crystal & symmetry & method & colour CIELAB (L*) & colour CIELAB (a*) & colour CIELAB (b*) & colour CIELAB (C*) \\
\hline
CaMgZn2Ga2 & P-3m1 & r2SCAN meta-GGA & 82 & 0.00 & -4 & 4 \\
Hf2InSb3 & P-4m2 & r2SCAN meta-GGA & 72 & -1 & -5 & 5 \\
La4SiBiTe2 & P2/m & r²SCAN+rVV10 & 64 & -2 & -2 & 3 \\
Nb3Ag2AsS6 & Amm2 & r2SCAN meta-GGA & 68 & 2 & -6 & 6 \\
Rh3MgC & Pm-3m & r2SCAN meta-GGA & 82 & -2 & 8 & 8 \\
Zn3MoZr4 & P4/mmm & r2SCAN meta-GGA & 77 & 1 & 0.00 & 1 \\
PdSr2Br & P21/m & r²SCAN+rVV10 & 60 & 6 & 7 & 9 \\
Au2Cu5Pd2 & C2/m & r2SCAN meta-GGA & 83 & 1 & 5 & 5 \\
Ni6B2P & Immm & r2SCAN meta-GGA & 78 & -1 & 4 & 4 \\
Pd8As2Te & C2/m & r2SCAN meta-GGA & 76 & 5 & 2 & 6 \\
Al2Ti6O & Fm-3m & r2SCAN meta-GGA & 76 & -1 & -7 & 7 \\
CoTeSe2 & C2/m & r2SCAN meta-GGA & 78 & -5 & 4 & 6 \\
InZnZr & C2/m & r2SCAN meta-GGA & 73 & 0.00 & 2 & 2 \\
Ga5IrSc3 & Amm2 & r2SCAN meta-GGA & 77 & 2 & 0.00 & 2 \\
Hf3Rh2Zn3 & P-62m & r2SCAN meta-GGA & 77 & 6 & 0.00 & 6 \\
LaPdGa11 & C2/m & r2SCAN meta-GGA & 90 & 0.00 & 1 & 1 \\
InPt2RhBa8 & P2/m & r2SCAN meta-GGA & 76 & -1 & 18 & 18 \\
Al2Au3PdZr2 & P3m1 & r2SCAN meta-GGA & 75 & 0.00 & -3 & 3 \\
In4IrY & Pmma & r2SCAN meta-GGA & 83 & -2 & 4 & 4 \\
Mg8Ag6Sn & R-3 & r2SCAN meta-GGA & 85 & 2 & 0.00 & 2 \\
Bi4YLa3 & Cmmm & r²SCAN+rVV10 & 69 & 0.00 & -1 & 1 \\
HfRuIr2 & P4/mmm & r2SCAN meta-GGA & 80 & 0.00 & 10 & 10 \\
Pd8LaBaB2 & P6/mmm & r2SCAN meta-GGA & 78 & -2 & 3 & 3 \\
MgBiTeO6 & P-31c & r2SCAN meta-GGA & 48 & -6 & -2 & 6 \\